Calculated properties

When a self-supporting film (orientation (0001), thickness 1.19 nm) of cobalt [P6<sub>3</sub>/mmc] (6 atomic layers, with 9.6 Cl atoms/nm² adsorbed in an ordered layer on the top face, 300 K, current along [1-100]) is calculated with r2SCAN on rescaled PBEsol geometries (remark: not checked against measurements; the adsorbed atoms are so close that they probably repel and overlap; for the clean film: a lower magnetic state may have been missed), the ballistic conductance normalized to the clean-film value in the same crystallographic direction is 1.05.